Calculations on P on Si's site with added H near the interface of Si3N4 on Si(001) (9.3 Å into the Si from interface 1) with TASK (remark: one site in one model; the passivant doesn't stay bonded at the defect; its depth differs with its charge; the same calculation in HSE06 missed its lab check) yield a +1/0 CTL with respect to the VBM of Si of 0.10 eV.
Calculations on interstitial Si near the interface of Si4O5N2 on Si(001) (4.4 Å into the amorphous Si4O5N2 from interface 1, bonded to 1 N + 1 O at charge +2, bonded to 1 H + 1 N + 1 O + 1 Si at charge 0) with HSE06 (remark: one site in one model; one charge is only metastable; this method missed its lab check) yield a +2/+1 CTL with respect to the VBM of Si of -0.45 eV, a (+2/+1) charge transition level below the CBM of Si of 1.58 eV, an ε(+2/+1) − E_VBM, a-Si4O5N2 of 1.91 eV and an Ec − E(+2/+1), amorphous Si4O5N2 of 4.10 eV.
With HISS, we obtain for an N vacancy with 2 H atoms added near the interface between Si2N2O and Si(001) (0.2 Å into the Si from interface 1) (remark: one site in one model; the same calculation in HSE06 missed its lab check) a 0/-1 CTL with respect to the VBM of Si of 1.36 eV.
Calculations on an O vacancy with 2 H atoms added near the interface between HfO2 and Si(001) (6.5 Å into the amorphous HfO2 from interface 1, the upper (001) face of Si against HfO2) with r²SCAN (remark: one site in one model; the same calculation in HSE06 missed its lab check) yield a +2/0 CTL with respect to the VBM of Si of 0.67 eV.